## Ba2Pt4Sn3Ge [P-4m2]
r2SCAN meta-GGA results
states at the Fermi level per eV per atom of its element (Ba 5d): 0.46
states at the Fermi level per eV per atom of its element (Pt 5d): 0.29
states at the Fermi level per eV per atom of its element (Sn 5s): 0.049
states at the Fermi level per eV per atom of its element (Sn 5p): 0.55
states at the Fermi level per eV per atom of its element (Ge 4s): 0.050
states at the Fermi level per eV per atom of its element (Ge 4p): 0.41

## La6Sb2Se3S [C2/m]
r2SCAN+rVV10 results
states at the Fermi level per eV per atom of its element (La 5d): 0.60
states at the Fermi level per eV per atom of its element (La 4f): 0.13
states at the Fermi level per eV per atom of its element (Sb 5s): 0.002
states at the Fermi level per eV per atom of its element (Sb 5p): 0.092
states at the Fermi level per eV per atom of its element (Se 4p): 0.052
states at the Fermi level per eV per atom of its element (S 3p): 0.046